## wurtzite zinc monoxide, pair made of aluminum replacing zinc and silver replacing zinc (AlZn–AgZn), charge state 0
DFT (r2SCAN) results
remark: such values missed their lab check, which had only other elements
ΔEB(Zn 2p) w.r.t. perfect bulk (initial-state approx., 1 atom, 2.8 Å from defect center): 0.09 eV
ΔEB(Zn 2p) w.r.t. perfect bulk (initial-state approx., 1 atom, 4.2 Å from defect center): 0.27 eV
initial-state Zn 2p core-level binding energy shift relative to the pristine crystal, averaged over 2 atoms at 4.3 Å from the defect center (lower value of 2 inequivalent site types at that distance): -0.16 eV
initial-state ΔEB(Zn 2p) w.r.t. perfect crystal (avg. of 3 atoms at r = 4.3 Å from defect center, higher-valued of 2 site types at this r): 0.26 eV
ΔEB(Zn 2p) w.r.t. perfect bulk (initial-state approx., 1 atom, 4.9 Å from defect center): -0.21 eV

## the reaction Ti(HCl)(NH2)CpCl* → Ti(NH2)CpCl* + HCl* on N/Ti-terminated TiN(100)
harmonic transition-state theory on RPBE//rev-vdW-DF2 results
remark: close to its periodic image, so may depend on the cell's size; a reactant or product has no intact minimum
log10 of the forward rate coefficient in s⁻¹ at 200 °C: 12.7
log10 of the forward rate coefficient in s⁻¹ at 300 °C: 12.7
log10 of the forward rate coefficient in s⁻¹ at 400 °C: 12.8

## monoclinic zirconium oxide, pair made of fluorine replacing oxygen and chlorine replacing oxygen (FO–ClO), charge +1, spin 1/2, on the O site with 3 Zr at a mean 2.09 Å and the O site with 3 Zr at a mean 2.09 Å, about C1 symmetry, nucleus: Zr with 7 O at 2.05 to 2.26 Å, 3.23 Å from the atom with the most spin
hybrid DFT (HSE06) results
remark: hardly checked against measurements for such a metal; the orbital term is left out, and may be large; the isotropic part lacks core polarization
⁹¹Zr anisotropic hyperfine coupling constant b (A∥ = a + 2b): -0.84 MHz

## WF6 adsorbed on Si-terminated tetragonal WSi2(112) precovered with 6.4 Cl per nm², 1.24 nm² cell
r²SCAN+rVV10//rev-vdW-DF2 results
remark: the same calculation in rev-vdW-DF2 missed its lab check on clean surfaces; the surface itself rearranges; the layer has a lower arrangement that the search missed; may include a further rebuilding of the surface
adsorption energy (negative values indicate binding): -0.35 eV

## CH3CH2OH(ads) → CH3CHOH(ads) + H(ads) on Rh(111) at a F precoverage of 9.9 nm⁻², slab cell with a surface area of 1.01 nm²
r²SCAN+rVV10//rev-vdW-DF2 results
remark: the same calculation in rev-vdW-DF2 missed its lab check on clean surfaces' barriers; any barrier to entering the layer is left out; the slab's lower magnetic state isn't used
transition-state energy referenced to the vapor-phase reactant: -0.96 eV

## reaction Mo((CH3)3CNH2)((CH3)3CN)(NH)* → Mo((CH3)3CN)(NH)* + (CH3)3CNH2* on Mo/N-terminated β-Mo2N(001)
rev-vdW-DF2 results
remark: this method missed its lab check
forward barrier Ea,fwd, referenced to the adsorbed reactant: 0.58 eV

## β-Si3N4(0001) with 6.0 OH and 6.0 NH per nm², etch step (*N)2(*NH)Si(OH) + HF(g) + NH3(g) → (*N)2(*NH)SiF + H2O(g) + NH3(g) (HF replacing OH, with NH3 as the proton's relay), 1.50 nm² cell
r²SCAN+rVV10 results
remark: not checked against measurements; the surface is metastable, as it has a lower form
net energy change from isolated reactants to isolated products: -0.33 eV
adsorbed product complex energy with respect to the isolated reactants: -1.45 eV
energy cost of releasing both volatile products from the surface into the gas phase: 1.13 eV

## interstitial O near the interface of Al2O3 on GaN(0001), 3.2 Å into the GaN from interface 1, the Ga face, (0001), of GaN against Al2O3, bonded to 4 Ga at charge +2, bonded to 2 Ga + 1 N at charge 0
DFT (r2SCAN) results
remark: one site in one model; shallow levels aren't counted; includes a wider rearrangement of the stack; the defect moves or rebonds away from this site
charge state with minimum formation energy at the GaN VBM: 2 e
lowest-energy charge state with the Fermi level at the GaN CBM: 0.00 e

## NbSi2 (niobium disilicide) (P6222), C40-type, sheared along [-12-10] on the (0001) plane, remaining stresses relaxed to zero
DFT (r2SCAN) results
length of the most stretched Si–Si bond at 24.5% shear strain: 2.637 Å

## OH-terminated α-cristobalite SiO2(101) with 4.9 single Si-OH groups per nm², band of the antisymmetric C-H stretch of CH3 bonded to N (the higher in wavenumber of 2 such; 10 modes per cell) at the reacting site after the step Al-O-H* + Hf(NMe2)4 → Al-O-Hf(NMe2)3* + HNMe2 (earlier: AlMe3 monomer binds at O-H and loses Me as CH4, then H2O replaces the grafted group's Me with OH, releasing CH4 (twice)), 1.6 nm² per periodic cell
r²SCAN+rVV10 results
remark: the product may have lower forms
d_avg of the bonds involved in the stretching mode: 1.097 Å
bond-parallel Cartesian force constant k∥ between the two bonded atoms: 28.7 eV/Å²

## VSi2 (vanadium disilicide) (P6222), randomly distributed O interstitials, c = 3.2/100 per lattice site, FM starting guess, static ions, averaged over current directions, 1/ρ = 1/ρ_↑ + 1/ρ_↓
LDA + Kubo-Greenwood on PBEsol geometries results
remark: not checked against measurements; spin mixing could raise it; the host has few or slow carriers, so it may be off severalfold; the interstitials may not be on their most stable site; another site could change it twofold or more
residual resistivity ρ0: 136 uOhm cm
residual electrical resistivity normalized by defect concentration: 43 μΩ cm per % of sites

## amorphous In-Zn-O with In:Zn = 1:1, O atom (bonded to 2 In and 2 Zn at 1.98 to 2.27 Å), quenched structure 5, no defects
r²SCAN with semicore states results
remark: such values missed their lab check; a learned potential made the glass
¹⁷O quadrupole coupling constant (C_Q): -2.01 MHz

## H adatom on Mo(321) precovered with 1.8 C6H6 per nm², slab cell with a surface area of 1.67 nm²
RPBE//rev-vdW-DF2 results
remark: the same calculation in rev-vdW-DF2 missed its lab check on clean surfaces; the clean surface's cell may differ in width
change in adsorption energy relative to the clean surface (positive = weaker binding): 0.08 eV

## amorphous Ga-Zn oxide (Ga:Zn = 1:2), O atom (bonded to 1 Ga and 3 Zn; 3.12 Å from the defect) at an O vacancy with one H 2.4 Å away (charge -1; as H on metal; the missing O was bonded to 1 Ga and 3 Zn; the metals nearest to the vacant site are Zn at 1.6 Å, Ga at 1.8 Å, Zn at 2.0 Å, Zn at 2.5 Å and Zn at 3.5 Å)
HSE06 on r²SCAN geometries results
remark: such values missed their lab check; a learned potential made the glass; metals trap two of the electrons, and in HSE06 such forms are almost never as stable as charge +1
¹⁷O quadrupole coupling constant (C_Q): -3.67 MHz

## gas-phase oxidative addition Mo(EtCp)2 + HI → MoH(EtCp)2I
ωB97X-D3(BJ) results
iodine–hydrogen distance across the broken bond in the product: 2.90 Å
I–H Mayer bond order in the product (broken bond): 0.00
d(Mo–I) of the new bond in the product: 2.78 Å
Mayer's bond order for the new molybdenum-iodine bond in the reaction product: 0.86
d(Mo–H) of the new bond in the product: 1.65 Å
Mayer's bond order for the new molybdenum-hydrogen bond in the reaction product: 0.83

## amorphous InGaZnO_x (In/Ga/Zn molar ratio 3/1/2), O atom (bonded to 3 In and 1 Zn; 3.91 Å from the defect) at interstitial H (charge +1; as a hydroxyl; nearest metals In at 2.4 Å, In at 2.4 Å, Ga at 2.4 Å, Zn at 2.6 Å and Zn at 3.2 Å)
HSE06 on r²SCAN geometries results
remark: such values missed their lab check; a learned potential made the glass
¹⁷O quadrupole coupling constant (C_Q): -2.17 MHz

## a parallel bilayer of GaSe-type AlS on GaS sliding from AbbA BccB to AbbA CaaC stacking, sites lettered from the bottom, anions in capitals, strained to a common lattice
DFT (LDA) results
remark: not checked against measurements
cell parameter a: 3.523 Å
change in the electrostatic potential step (top vacuum minus bottom vacuum): 12.6 mV
out-of-plane 2D switchable polarisation (magnitude of ΔPz/2): 0.056 pC/m
sliding barrier (out of AbbA CaaC stacking): 12.44 meV per unit cell
sliding barrier per area (out of AbbA CaaC stacking): 1.158 meV/Å²
sliding barrier (out of AbbA BccB stacking): 11.76 meV per unit cell

## a Si dangling bond (backed by two Si and one Ge) near the interface of SiO2 on Si0.75Ge0.25(110) strained to Si, 0.8 Å into the Si0.75Ge0.25 from interface 2, total charge 0, reaction: Si• + HF → Si-F + H
DFT (r2SCAN) results
remark: one path at one site in one model; the released atom ends up bonded, not free; not checked against measurements
ETS − EIS: 1.33 eV
reverse barrier: 1.31 eV
reaction energy: 0.02 eV

## Ga on Hf's site near the interface of amorphous HfO2 on amorphous InGaZn4O7, 2.1 Å into the amorphous HfO2 from interface 2, at a site bonded to 8 O
hybrid DFT (HSE06) results
remark: one site in one model; involves a charge at which the stack's own anions bond to each other; this method missed its lab check
Hubbard U of the defect level, U_eff, with q = +1 as the middle charge state: 1.31 eV
Hubbard U of the defect level, U_eff, with q = 0 as the middle charge state: -1.14 eV

## PdSi (palladium monosilicide) (Pnma), free-standing [100] NW (diameter 0.97 nm), modeled as a periodic Pd14Si14 cell of 28 atoms
RPBE on rescaled r²SCAN geometries results
remark: this method missed its lab check on elements' work functions; partly reconstructed from the ideal cut
work function: 4.55 eV

## amorphous In-Zn-O with In:Zn = 2:1, O atom (bonded to 3 In and 1 Zn; 2.27 Å from the defect) at an O vacancy holding one H (charge -1; as H on metal; the missing O was bonded to 3 In and 1 Zn; nearest metals In at 1.9 Å, In at 2.1 Å, In at 2.6 Å, Zn at 2.7 Å and In at 2.9 Å)
DFT (r2SCAN) results
remark: not checked against measurements; a learned potential made the glass; it may ionize in a larger cell; metals trap two of the electrons, and in HSE06 such forms are almost never as stable as charge +1; without the cell's charged background, about 0.2 eV higher per unit of positive charge; with the core hole its sign may differ
initial-state contribution to the O 1s binding energy shift from the average over O atoms in the defect-free film: 0.05 eV
initial-state ΔBE(O 1s) vs. the same atom without the defect: 0.08 eV

## ZB gallium monoarsenide, pair made of nitrogen replacing arsenic and magnesium replacing gallium (NAs–MgGa), lowest-energy configuration for each charge state
DD-r²SCAN results
lowest eigenvalue of the elastic dipole tensor in charge state -1, with the Fermi level at the VBM (positive for lattice expansion): -12.0 eV
intermediate principal double-force moment of the defect (elastic dipole, positive = expansive), charge -1, Fermi level at the top of the valence band: -12.0 eV
maximum eigenvalue of the elastic dipole tensor Pij for q = -1 and EF = E_VBM (positive = expansive): -9.0 eV

## BaF2 (111), top Ba atom (originally bonded to 7 F) carrying 2 H (the surface has 2 F fewer), 1.48 nm² slab cell
r²SCAN+rVV10 results
Ba Bader charge: 1.65 e
total Bader charge on the ligands: -1.52 e
outward displacement of the Ba atom: 0.00 Å
minimum bond length of the Ba atom to the surface: 2.61 Å
number of bonds still linking the Ba atom to the surface: 5

## CH3OH* → CH3O* + H* on EtCp-precovered Ru(10-15) (1.8 EtCp/nm²), slab cell with a surface area of 1.69 nm²
harmonic transition-state theory on rev-vdW-DF2 results
remark: this method missed its lab check on clean surfaces' barriers
log10 of the forward rate coefficient in s⁻¹ at 200 °C: 9.6
log10 of the forward rate coefficient in s⁻¹ at 300 °C: 10.2
log10 of the forward rate coefficient in s⁻¹ at 400 °C: 10.6
log10(k_rev/s⁻¹) at 300 °C, per site at unit coverages: 0.0